Relaxed structures from a DFT study of CH3CH2I adsorbed on Rh(111) precovered with 9.9 CO per nm²

They can include metastable forms and reference structures, such as a clean host or a free molecule. Learned potentials proposed many of the starting structures, and made any amorphous part.

A slab (C12H5IO10Rh64), relaxed in rev-vdW-DF2 with the first 32 atoms held:
92
Lattice="10.7803 0 0 -5.3901 9.336 0 0 0 25" pbc="T T F"
Rh 0 1.556 6
Rh 2.695 1.556 6
Rh 5.39 1.556 6
Rh 8.085 1.556 6
Rh -1.347 3.89 6
Rh 1.347 3.89 6
Rh 4.043 3.89 6
Rh 6.738 3.89 6
Rh -2.695 6.224 6
Rh 0 6.224 6
Rh 2.695 6.224 6
Rh 5.39 6.224 6
Rh -4.043 8.558 6
Rh -1.348 8.558 6
Rh 1.348 8.558 6
Rh 4.043 8.558 6
Rh 1.347 0.778 8.2
Rh 4.043 0.778 8.2
Rh 6.738 0.778 8.2
Rh 9.433 0.778 8.2
Rh 0 3.112 8.2
Rh 2.695 3.112 8.2
Rh 5.39 3.112 8.2
Rh 8.085 3.112 8.2
Rh -1.347 5.446 8.2
Rh 1.347 5.446 8.2
Rh 4.043 5.446 8.2
Rh 6.738 5.446 8.2
Rh -2.695 7.78 8.2
Rh 0 7.78 8.2
Rh 2.695 7.78 8.2
Rh 5.39 7.78 8.2
Rh 0.001 0.007 10.376
Rh 2.681 0.001 10.362
Rh 5.382 0.002 10.353
Rh 8.08 0.024 10.389
Rh -1.343 2.331 10.381
Rh 1.34 2.334 10.378
Rh 4.044 2.329 10.352
Rh 6.734 2.336 10.366
Rh -2.699 4.676 10.38
Rh -0.015 4.67 10.358
Rh 2.688 4.674 10.373
Rh 5.399 4.667 10.39
Rh -4.038 7.005 10.372
Rh -1.353 7.004 10.376
Rh 1.348 6.998 10.37
Rh 4.031 6.999 10.374
Rh 5.391 1.561 12.481
Rh 2.716 1.561 12.644
Rh -1.341 3.896 12.569
Rh 1.348 3.881 12.649
Rh 4.03 3.867 12.648
Rh -2.699 6.211 12.647
Rh -0.005 6.233 12.645
Rh 5.385 6.239 12.628
Rh 4.05 8.546 12.623
Rh -4.047 8.555 12.64
Rh 1.32 8.552 12.648
Rh 8.05 1.542 12.695
Rh -0.017 1.56 12.659
Rh 6.717 3.874 12.682
Rh 2.679 6.218 12.66
Rh -1.339 8.573 12.661
C -0.053 4.644 14.028
C 2.786 0.064 14.084
C 2.696 3.095 14.096
C 5.175 4.799 14.059
C 5.393 7.79 14.088
C -0.028 7.854 14.106
C 2.713 9.111 14.056
C 0.017 1.531 14.504
C 2.578 6.172 14.511
C -2.718 6.271 14.492
I 7.658 2.876 15.033
H 5.071 2.131 15.212
O -0.124 4.608 15.213
O 5.184 4.822 15.245
O 2.739 9.09 15.242
O 2.758 0.057 15.265
O 2.694 3.092 15.277
O -0.024 7.83 15.287
O 5.397 7.795 15.265
O -2.728 6.308 15.641
O 0.044 1.508 15.653
O 2.518 6.14 15.656
H 6.143 0.804 15.842
C 5.864 1.859 15.92
C 5.634 2.346 17.323
H 5.424 3.421 17.366
H 4.74 1.817 17.697
H 6.471 2.098 17.99

A slab (C12H5IO10Rh64), relaxed in rev-vdW-DF2 with the first 32 atoms held:
92
Lattice="10.7803 0 0 -5.3901 9.336 0 0 0 25" pbc="T T F"
Rh 0 1.556 6
Rh 2.695 1.556 6
Rh 5.39 1.556 6
Rh 8.085 1.556 6
Rh -1.347 3.89 6
Rh 1.347 3.89 6
Rh 4.043 3.89 6
Rh 6.738 3.89 6
Rh -2.695 6.224 6
Rh 0 6.224 6
Rh 2.695 6.224 6
Rh 5.39 6.224 6
Rh -4.043 8.558 6
Rh -1.348 8.558 6
Rh 1.348 8.558 6
Rh 4.043 8.558 6
Rh 1.347 0.778 8.2
Rh 4.043 0.778 8.2
Rh 6.738 0.778 8.2
Rh 9.433 0.778 8.2
Rh 0 3.112 8.2
Rh 2.695 3.112 8.2
Rh 5.39 3.112 8.2
Rh 8.085 3.112 8.2
Rh -1.347 5.446 8.2
Rh 1.347 5.446 8.2
Rh 4.043 5.446 8.2
Rh 6.738 5.446 8.2
Rh -2.695 7.78 8.2
Rh 0 7.78 8.2
Rh 2.695 7.78 8.2
Rh 5.39 7.78 8.2
Rh 2.682 0.001 10.369
Rh 8.082 0.003 10.363
Rh 10.77 0.006 10.373
Rh -1.344 2.335 10.375
Rh 1.346 2.336 10.392
Rh 4.036 2.338 10.366
Rh 6.731 2.334 10.358
Rh -0.012 4.672 10.36
Rh 2.692 4.681 10.376
Rh 5.384 4.678 10.362
Rh 8.082 4.672 10.375
Rh -1.349 7.009 10.395
Rh 1.356 6.998 10.377
Rh 4.037 7.002 10.381
Rh 6.736 6.996 10.37
Rh -0.001 9.331 10.365
Rh 5.372 1.553 12.484
Rh 2.714 1.547 12.62
Rh -1.339 3.894 12.597
Rh 1.356 3.883 12.642
Rh -0.001 6.235 12.645
Rh 5.394 6.227 12.644
Rh -4.071 8.541 12.58
Rh -1.356 8.583 12.642
Rh 4.045 8.561 12.644
Rh 0.011 1.554 12.671
Rh 8.066 1.566 12.666
Rh 4.049 3.875 12.667
Rh 6.734 3.874 12.675
Rh -2.693 6.235 12.657
Rh 2.708 6.234 12.674
Rh 1.33 8.573 12.666
C -0.028 4.66 14.047
C 8.058 0.024 14.078
C 7.809 2.954 14.146
C 2.675 3.475 14.114
C 5.401 4.649 14.084
C 0.288 7.587 14.118
C 5.45 7.839 14.064
C -0.042 1.607 14.514
C -2.684 6.174 14.502
C 2.832 6.312 14.521
I 3.134 0.259 14.987
H 5.006 2.179 15.25
O -0.066 4.63 15.228
O 5.507 7.867 15.246
O 8.081 0.012 15.261
O 7.887 2.999 15.319
O 2.654 3.409 15.293
O 5.397 4.674 15.268
O 0.231 7.596 15.297
O -0.072 1.638 15.663
O -2.673 6.132 15.65
O 2.911 6.355 15.664
H 5.692 0.578 15.772
C 4.889 1.309 15.905
C 4.583 1.653 17.336
H 3.729 2.336 17.428
H 5.472 2.174 17.734
H 4.417 0.758 17.952

A slab (C12H5IO10Rh64), relaxed in rev-vdW-DF2 with the first 32 atoms held:
92
Lattice="10.7803 0 0 -5.3901 9.336 0 0 0 25" pbc="T T F"
Rh 0 1.556 6
Rh 2.695 1.556 6
Rh 5.39 1.556 6
Rh 8.085 1.556 6
Rh -1.347 3.89 6
Rh 1.347 3.89 6
Rh 4.043 3.89 6
Rh 6.738 3.89 6
Rh -2.695 6.224 6
Rh 0 6.224 6
Rh 2.695 6.224 6
Rh 5.39 6.224 6
Rh -4.043 8.558 6
Rh -1.348 8.558 6
Rh 1.348 8.558 6
Rh 4.043 8.558 6
Rh 1.347 0.778 8.2
Rh 4.043 0.778 8.2
Rh 6.738 0.778 8.2
Rh 9.433 0.778 8.2
Rh 0 3.112 8.2
Rh 2.695 3.112 8.2
Rh 5.39 3.112 8.2
Rh 8.085 3.112 8.2
Rh -1.347 5.446 8.2
Rh 1.347 5.446 8.2
Rh 4.043 5.446 8.2
Rh 6.738 5.446 8.2
Rh -2.695 7.78 8.2
Rh 0 7.78 8.2
Rh 2.695 7.78 8.2
Rh 5.39 7.78 8.2
Rh 2.678 -0.001 10.394
Rh 5.393 0 10.372
Rh 8.077 0.003 10.373
Rh -1.347 2.339 10.381
Rh 1.339 2.338 10.361
Rh 4.034 2.339 10.378
Rh 6.727 2.344 10.35
Rh -2.687 4.666 10.373
Rh -0.005 4.661 10.372
Rh 2.697 4.658 10.37
Rh 5.379 4.67 10.372
Rh -4.048 7.009 10.383
Rh -1.357 7.009 10.353
Rh 1.342 7.015 10.363
Rh 4.031 7.009 10.357
Rh -5.376 9.33 10.394
Rh -0.003 1.541 12.647
Rh 2.69 1.546 12.647
Rh 5.384 1.559 12.629
Rh 8.083 1.564 12.627
Rh 1.347 3.89 12.635
Rh 6.731 3.919 12.579
Rh -2.703 6.234 12.59
Rh 0.016 6.216 12.598
Rh 2.672 6.213 12.598
Rh 5.386 6.233 12.591
Rh -1.351 8.575 12.636
Rh 4.043 8.573 12.638
Rh -1.379 3.912 12.666
Rh 4.068 3.909 12.668
Rh -4.044 8.511 12.664
Rh 1.343 8.564 12.658
C 6.734 2.372 14.017
C -1.254 7.014 13.998
C 3.925 7.024 14.003
C 9.379 0.836 14.084
C 4.067 0.856 14.089
C 1.34 2.335 14.061
C 1.331 5.418 14.072
C -1.427 3.953 14.512
C 4.115 3.965 14.513
C 1.33 8.597 14.511
O 1.34 2.335 15.246
O 6.736 2.481 15.197
O 1.331 5.438 15.25
O -1.243 6.958 15.182
O 3.908 6.968 15.187
O 4.098 0.863 15.268
O 9.349 0.851 15.264
H 7.247 5.788 15.358
I -4.047 8.428 15.387
O -1.444 3.974 15.661
O 4.135 3.99 15.662
O 1.323 8.617 15.658
H 5.688 6.109 16.205
C 6.75 6.359 16.152
H -2.274 6.617 17.411
C -3.325 6.315 17.483
H 7.425 5.269 17.835
H -3.834 6.934 18.236

A slab (C12H5IO10Rh64), relaxed in rev-vdW-DF2 with the first 32 atoms held:
92
Lattice="10.7803 0 0 -5.3901 9.336 0 0 0 25" pbc="T T F"
Rh 0 1.556 6
Rh 2.695 1.556 6
Rh 5.39 1.556 6
Rh 8.085 1.556 6
Rh -1.347 3.89 6
Rh 1.347 3.89 6
Rh 4.043 3.89 6
Rh 6.738 3.89 6
Rh -2.695 6.224 6
Rh 0 6.224 6
Rh 2.695 6.224 6
Rh 5.39 6.224 6
Rh -4.043 8.558 6
Rh -1.348 8.558 6
Rh 1.348 8.558 6
Rh 4.043 8.558 6
Rh 1.347 0.778 8.2
Rh 4.043 0.778 8.2
Rh 6.738 0.778 8.2
Rh 9.433 0.778 8.2
Rh 0 3.112 8.2
Rh 2.695 3.112 8.2
Rh 5.39 3.112 8.2
Rh 8.085 3.112 8.2
Rh -1.347 5.446 8.2
Rh 1.347 5.446 8.2
Rh 4.043 5.446 8.2
Rh 6.738 5.446 8.2
Rh -2.695 7.78 8.2
Rh 0 7.78 8.2
Rh 2.695 7.78 8.2
Rh 5.39 7.78 8.2
Rh 2.699 0.002 10.368
Rh 5.386 0.001 10.373
Rh 10.768 0.003 10.368
Rh 1.346 2.343 10.374
Rh 4.032 2.335 10.354
Rh 6.733 2.343 10.361
Rh 9.427 2.337 10.356
Rh -2.694 4.674 10.371
Rh 0.006 4.665 10.377
Rh 2.683 4.667 10.373
Rh 5.386 4.677 10.378
Rh -1.356 6.999 10.398
Rh 1.336 7.01 10.357
Rh 4.04 7.002 10.396
Rh 6.729 7.013 10.372
Rh 2.695 9.332 10.374
Rh 6.735 3.904 12.502
Rh 0.003 1.551 12.617
Rh 2.697 1.554 12.63
Rh 4.06 3.883 12.643
Rh -0.01 6.218 12.647
Rh 2.7 6.22 12.623
Rh -4.041 8.599 12.568
Rh 1.35 8.555 12.612
Rh 5.404 1.566 12.665
Rh 8.072 1.567 12.651
Rh -1.37 3.894 12.662
Rh 1.348 3.881 12.669
Rh -2.718 6.214 12.657
Rh 5.4 6.199 12.698
Rh -1.357 8.552 12.656
Rh 4.053 8.552 12.671
C 1.348 0.787 14.05
C 6.743 0.954 14.11
C 4.07 2.345 14.075
C 9.43 2.328 14.059
C -1.104 5.3 14.113
C 3.852 5.346 14.078
C 1.344 7.008 14.05
C 1.36 3.805 14.52
C -1.26 8.601 14.498
C 3.961 8.588 14.512
I 6.763 6.807 14.99
H 6.266 3.642 15.118
O 1.345 0.74 15.232
O -1.296 2.286 15.24
O 1.358 7.032 15.231
O 6.749 0.868 15.285
O 4.032 2.33 15.256
O -1.147 5.345 15.292
O 3.833 5.36 15.261
O -1.188 8.633 15.645
O 1.366 3.755 15.666
O 3.899 8.608 15.66
H 7.847 3.619 15.966
C 6.781 3.831 16.076
C 6.531 5.213 16.574
H 6.352 3.107 16.79
H 5.502 5.425 16.881
H 7.267 5.591 17.294

A slab (C12H5IO10Rh64), relaxed in rev-vdW-DF2 with the first 32 atoms held:
92
Lattice="10.7803 0 0 -5.3901 9.336 0 0 0 25" pbc="T T F"
Rh 0 1.556 6
Rh 2.695 1.556 6
Rh 5.39 1.556 6
Rh 8.085 1.556 6
Rh -1.347 3.89 6
Rh 1.347 3.89 6
Rh 4.043 3.89 6
Rh 6.738 3.89 6
Rh -2.695 6.224 6
Rh 0 6.224 6
Rh 2.695 6.224 6
Rh 5.39 6.224 6
Rh -4.043 8.558 6
Rh -1.348 8.558 6
Rh 1.348 8.558 6
Rh 4.043 8.558 6
Rh 1.347 0.778 8.2
Rh 4.043 0.778 8.2
Rh 6.738 0.778 8.2
Rh 9.433 0.778 8.2
Rh 0 3.112 8.2
Rh 2.695 3.112 8.2
Rh 5.39 3.112 8.2
Rh 8.085 3.112 8.2
Rh -1.347 5.446 8.2
Rh 1.347 5.446 8.2
Rh 4.043 5.446 8.2
Rh 6.738 5.446 8.2
Rh -2.695 7.78 8.2
Rh 0 7.78 8.2
Rh 2.695 7.78 8.2
Rh 5.39 7.78 8.2
Rh 2.682 0.001 10.369
Rh 8.082 0.003 10.363
Rh 10.77 0.006 10.373
Rh -1.344 2.335 10.375
Rh 1.346 2.336 10.392
Rh 4.036 2.338 10.366
Rh 6.731 2.334 10.358
Rh -0.012 4.671 10.36
Rh 2.691 4.681 10.377
Rh 5.384 4.678 10.362
Rh 8.082 4.672 10.375
Rh -1.349 7.009 10.396
Rh 1.356 6.998 10.377
Rh 4.037 7.002 10.381
Rh 6.736 6.996 10.37
Rh -0.002 9.331 10.366
Rh 5.372 1.554 12.484
Rh 2.713 1.546 12.617
Rh -1.339 3.893 12.597
Rh 1.356 3.883 12.642
Rh -0.001 6.235 12.644
Rh 5.394 6.227 12.644
Rh -4.071 8.54 12.58
Rh -1.355 8.583 12.644
Rh 4.044 8.561 12.644
Rh 0.011 1.554 12.671
Rh 8.066 1.566 12.665
Rh 4.049 3.875 12.668
Rh 6.733 3.874 12.675
Rh -2.694 6.235 12.657
Rh 2.707 6.234 12.673
Rh 1.33 8.574 12.666
C -0.028 4.66 14.047
C 8.057 0.025 14.077
C 7.812 2.956 14.145
C 2.675 3.481 14.116
C 5.4 4.648 14.085
C 0.284 7.588 14.117
C 5.449 7.84 14.064
C -0.042 1.607 14.514
C -2.685 6.175 14.502
C 2.831 6.315 14.52
I 3.134 0.262 14.988
H 5.016 2.174 15.231
O -0.067 4.631 15.228
O 5.506 7.867 15.246
O 8.08 0.013 15.261
O 7.889 3.001 15.318
O 2.654 3.414 15.294
O 5.396 4.675 15.268
O 0.228 7.597 15.297
O -0.073 1.639 15.662
O -2.675 6.133 15.651
O 2.91 6.36 15.664
H 5.692 0.573 15.77
C 4.895 1.312 15.897
C 4.595 1.672 17.324
H 3.746 2.361 17.413
H 5.489 2.191 17.713
H 4.426 0.785 17.95
